DFT results

formula  system  theory  remark  result
fcc Rh(111) / 1 atomic plane of bcc Mo(110) / fcc Rh(111) junction  listed from the bottom up, matched at 6:5:6 surface cells, strained by up to 3%, each crystal's close-packed rows turned from the last one's by 19° then 19°, the two leads twinned  r2SCAN  this method missed its lab check; an idealized interface; a layer is distorted or partly rebuilt; it has moments that may be an artifact  work of adhesion (between the Mo and the upper Rh) 5.70 J/m²
Si(ads) on the Ru (0001) facet  1.7 Si atoms/nm², most stable site  rev-vdW-DF2  this method missed its lab check on pure metals  adsorption energy (Si taken from solid Si, negative if exothermic) -0.99 eV
rutile GeO2  nearest-neighbor H(i)–v(Ge) pair, charge -2, spin 1/2, about Cs symmetry, nucleus: O with 2 Ge at 1.91 to 1.92 Å, with the most spin  r²SCAN on HSE06 geometries  -  quadrupole coupling eQVzz/h of ¹⁷O -10.9 MHz; net spin on the atom (in its Voronoi cell) 0.778 electrons
Si(100)-(2×1), with one H on each dimer atom  etch step (*Si)2(*SiH)Si(CH3) + HF(g) → (*Si)2SiF(CH3) + *SiH2 (HF breaking the Si-Si dimer bond), 1.18 nm² cell  HSE06-D3(BJ)//r²SCAN+rVV10  r2SCAN+rVV10 missed its lab check on barriers  activation barrier (from the adsorbed state) 1.73 eV; transition-state energy (relative to the separated reactants) 1.56 eV; reverse barrier 2.58 eV